Ru₁₂FeMn₃ (No. 229) by DFT (PBEsol) (remark: doubtful) → largest spin moment on one atom 1.978 μB